Simulation summary

crystal & space group & method & result \\
\hline
Li6V2OF11 & P1 & r²SCAN+U & magnetic moment per atom 0.15 Bohr magnetons per atom \\
Cu$_3$Ti(PO$_4$)$_4$ & Pm & DFT-r2SCAN & C$_{11}$ 56.5 GPa; C$_{12}$ -6.4 GPa; C$_{13}$ 24.7 GPa; C$_{22}$ 272 GPa; C$_{23}$ 1.6 GPa; C$_{33}$ 105 GPa \\
InBi & P63mc & DFT-HSE06 & calculated energy gap including spin-orbit interaction 0.00 eV \\
LaAg2F8 & I422 & DFT-r2SCAN & volume dependence of the magnetic moment, ∂ln m/∂ln V 0.02; incompressibility K 33.8 GPa \\